Computed values

Within transition-state theory on r²SCAN+rVV10 (no better than guessing on published processes), the initial uptake of bis(acetylacetonato)dicarbonylruthenium with no inhibitor on clean (111) surface of platinum in comparison with amorphous SiO2 bearing 4.1 OH per square nanometer (precursor at 10 Pa) (remark: this method missed its lab check on sticking probabilities; first steps on ideal surfaces, not a film's selectivity; one patch of a glass that a learned potential made; the slab has a lower form; this approach missed its lab check on selectivity; uptake on Pt(111) may be too high; uptake on SiO2 is rough) is found to have a log10 of the uptake rate on Pt(111) over that on SiO2 (250 °C) of 11.9 and a log10 of the uptake rate on Pt(111) over that on SiO2 (350 °C) of 10.4.